DFT results

According to HSE06 with spin–orbit coupling, holes in yttrium aluminum monoclinic in P2$_1$/c, No. 14 (remark: The holes are so heavy that they may hop rather than move in bands, which the calculation assumes) has a largest ratio of power factor to scattering time at 300 K of 7.3 ×10¹⁰ W/(m K² s), a largest ratio of power factor to scattering time at 600 K of 8.1 ×10¹⁰ W/(m K² s) and a largest ratio of power factor to scattering time at 900 K of 7.8 ×10¹⁰ W/(m K² s). At the HSE06 with spin–orbit coupling level, holes in C11b tungsten disilicide shows a largest ratio of power factor to scattering time at 300 K of 0.0052 ×10¹⁰ W/(m K² s), a largest ratio of power factor to scattering time at 600 K of 0.19 ×10¹⁰ W/(m K² s) and a largest ratio of power factor to scattering time at 900 K of 0.95 ×10¹⁰ W/(m K² s). According to r2SCAN with spin–orbit coupling, holes in CdBaS$_2$ in Pnma, No. 62 has a largest ratio of power factor to scattering time at 300 K of 17 ×10¹⁰ W/(m K² s), a largest ratio of power factor to scattering time at 600 K of 35 ×10¹⁰ W/(m K² s) and a largest ratio of power factor to scattering time at 900 K of 45 ×10¹⁰ W/(m K² s). According to HSE06 with spin–orbit coupling, holes in Si2Se in Cmcm has a largest ratio of power factor to scattering time at 300 K of 4.6 ×10¹⁰ W/(m K² s), a largest ratio of power factor to scattering time at 600 K of 12 ×10¹⁰ W/(m K² s) and a largest ratio of power factor to scattering time at 900 K of 20 ×10¹⁰ W/(m K² s). At the r2SCAN with spin–orbit coupling level, holes in IrPTe in P213 (remark: The undoped crystal's own electrons and holes change the coefficient by 10 μV/K or more up to 10¹⁸ per cm³ at 900 K, and the second set's often at heavier doping and lower temperature too. Those values hang on the gap, and on giving electrons and holes the same relaxation time. r2SCAN usually makes a gap too narrow. HSE06 gives these bands a gap of 1.45 eV) shows a largest ratio of power factor to scattering time at 300 K of 17 ×10¹⁰ W/(m K² s), a largest ratio of power factor to scattering time at 600 K of 43 ×10¹⁰ W/(m K² s) and a largest ratio of power factor to scattering time at 900 K of 60 ×10¹⁰ W/(m K² s). At the HSE06 with spin–orbit coupling level, electrons in Mg2Sn2AsP3 in C2 shows a largest ratio of power factor to scattering time at 300 K with a thermopower of at least 100 μV/K in magnitude of 1.5 ×10¹⁰ W/(m K² s). At the HSE06 with spin–orbit coupling level, CB electrons in TiLi$_2$Cs$_2$O$_4$ in P$\bar{1}$, No. 2 shows a largest ratio of power factor to scattering time at 300 K of 3.1 ×10¹⁰ W/(m K² s), a largest ratio of power factor to scattering time at 600 K of 8.4 ×10¹⁰ W/(m K² s) and a largest ratio of power factor to scattering time at 900 K of 14 ×10¹⁰ W/(m K² s). At the r2SCAN with spin–orbit coupling level, holes in CdMgSe$_2$ in Cm, No. 8 shows a largest ratio of power factor to scattering time at 300 K of 7.1 ×10¹⁰ W/(m K² s), a largest ratio of power factor to scattering time at 600 K of 19 ×10¹⁰ W/(m K² s) and a largest ratio of power factor to scattering time at 900 K of 33 ×10¹⁰ W/(m K² s). At the HSE06 with spin–orbit coupling level, CB electrons in ZrCuBiS$_4$ in Imma, No. 74 shows a largest ratio of power factor to scattering time at 300 K with a thermopower of at least 100 μV/K in magnitude of 3.3 ×10¹⁰ W/(m K² s). At the HSE06 with spin–orbit coupling level, holes in MoYB$_4$ in Pbam, No. 55 shows a largest ratio of power factor to scattering time at 300 K of 18 ×10¹⁰ W/(m K² s), a largest ratio of power factor to scattering time at 600 K of 30 ×10¹⁰ W/(m K² s) and a largest ratio of power factor to scattering time at 900 K of 42 ×10¹⁰ W/(m K² s). According to HSE06 with spin–orbit coupling, electrons in Zn(N3)2 in P21/c (remark: The electrons are so heavy that they may hop rather than move in bands, which the calculation assumes) has a largest ratio of power factor to scattering time at 300 K of 8.5 ×10¹⁰ W/(m K² s), a largest ratio of power factor to scattering time at 600 K of 12 ×10¹⁰ W/(m K² s) and a largest ratio of power factor to scattering time at 900 K of 14 ×10¹⁰ W/(m K² s). According to HSE06 with spin–orbit coupling, holes in indium tantalate in Cmmm, No. 65 has a largest ratio of power factor to scattering time at 300 K of 5.7 ×10¹⁰ W/(m K² s), a largest ratio of power factor to scattering time at 600 K of 31 ×10¹⁰ W/(m K² s) and a largest ratio of power factor to scattering time at 900 K of 59 ×10¹⁰ W/(m K² s). According to r2SCAN with spin–orbit coupling, holes in potassium beryllium phosphate in Pna2$_1$, No. 33 has a largest ratio of power factor to scattering time at 300 K of 8.0 ×10¹⁰ W/(m K² s), a largest ratio of power factor to scattering time at 600 K of 13 ×10¹⁰ W/(m K² s) and a largest ratio of power factor to scattering time at 900 K of 15 ×10¹⁰ W/(m K² s). At the r2SCAN with spin–orbit coupling level, holes in barium indate in Ima2, No. 46 shows a largest ratio of power factor to scattering time at 300 K of 7.0 ×10¹⁰ W/(m K² s), a largest ratio of power factor to scattering time at 600 K of 13 ×10¹⁰ W/(m K² s) and a largest ratio of power factor to scattering time at 900 K of 18 ×10¹⁰ W/(m K² s). According to r2SCAN with spin–orbit coupling, CB electrons in Pb$_2$B$_2$O$_5$ in P1, No. 1 has a largest ratio of power factor to scattering time at 300 K of 6.0 ×10¹⁰ W/(m K² s), a largest ratio of power factor to scattering time at 600 K of 14 ×10¹⁰ W/(m K² s) and a largest ratio of power factor to scattering time at 900 K of 19 ×10¹⁰ W/(m K² s). At the r2SCAN with spin–orbit coupling level, holes in HfAg$_2$As$_2$O$_6$ in C2/m, No. 12 shows a largest ratio of power factor to scattering time at 300 K of 4.5 ×10¹⁰ W/(m K² s), a largest ratio of power factor to scattering time at 600 K of 12 ×10¹⁰ W/(m K² s) and a largest ratio of power factor to scattering time at 900 K of 20 ×10¹⁰ W/(m K² s).